First-principles data

Fe3O4 (No. 216) | LDA+U | net magnetic moment μ: 1.29 μB per atom [experiment: Fe3O4 (magnetite): saturation moment per atom 0.586 μB (saturation moment per formula unit, 0 K)]
InCu (P4/mmm) | PBE | average volume per atom: 17.7 Å³ per atom